Task: estimate the harmonic transition-state theory on rev-vdW-DF2 result for CH3OH* dissociation into CH3* and OH* on Mo(110) with 12.5 preadsorbed CO per nm² (1.12 nm² cell) (remark: this method missed its lab check on clean surfaces' barriers).
Answer: base-10 logarithm of the forward reaction rate constant in s⁻¹ at 200 °C 0.6, base-10 logarithm of the forward reaction rate constant in s⁻¹ at 300 °C 2.8, base-10 logarithm of the forward reaction rate constant in s⁻¹ at 400 °C 4.3, log10 of the reverse rate constant in s⁻¹ at 300 °C, per site at unit coverages -4.0 and common logarithm of the reaction probability per surface collision from the gas phase at 300 °C, layer blocking not included -10.8

Q: What does transition-state theory on r2SCAN+rVV10 give for a single adatom of Mn at a step of type A (square microfacet) on Ag(111) (remark: this method missed its lab check on barriers; the adatom is metastable, as it's lower once it enters or rearranges the surface; the prefactor is assumed, and may be tenfold off)?
A: The exchange-mediated step-descent rate per path, 25 °C is 3.1e+08 s⁻¹, the exchange-mediated step-descent rate per path, 100 °C is 1.7e+09 s⁻¹, the exchange-mediated step-descent rate per path, 250 °C is 1.2e+10 s⁻¹ and the exchange-mediated step-descent rate per path, 400 °C is 3.7e+10 s⁻¹.

Q: What does PBEsol on rescaled r2SCAN geometries give for a free-standing 1.24 nm thick (100) film of CoSi2 (Fm-3m) (9 atomic layers, both faces Si-terminated, with 7.1 O atoms/nm² adsorbed in an ordered layer on the top face, 300 K, current along [011]) (remark: not checked against measurements)?
A: The ballistic-limit G/W (chemical potential shift Δμ = -0.2 eV) is 9.85 G₀/nm, the ballistic-limit G/W (chemical potential shift Δμ = -0.1 eV) is 9.62 G₀/nm, the ballistic-limit G/W (chemical potential shift Δμ = +0.1 eV) is 9.38 G₀/nm and the ballistic-limit G/W (chemical potential shift Δμ = +0.2 eV) is 8.54 G₀/nm.

Q: What does r2SCAN meta-GGA give for Mg on Si's site next to a vacancy of C in 4H-SiC (P63mc) (4H polytype, charge -1, Cs symmetry, local vibrational mode: the highest of 3, mostly of atoms other than the defect's Mg, in a phonon gap) (remark: its lab check passed, but had no case like this)?
A: The ²⁴Mg → ²⁶Mg isotope shift of the harmonic frequency (defect Mg atom substituted) is -1.0 cm⁻¹.